Calculated properties

With MACE-MPA-0 (machine-learned potential), we obtain for Ba$_{2}$SrHfTi$_{2}$O$_{9}$ [Cmmm, #65] (remark: doubtful: the cell and its end members may not have kept one structure) an energy of mixing from Ba2SrTi3O9 and Ba2SrHf3O9 in the Cmmm structure of 9.199 meV/atom.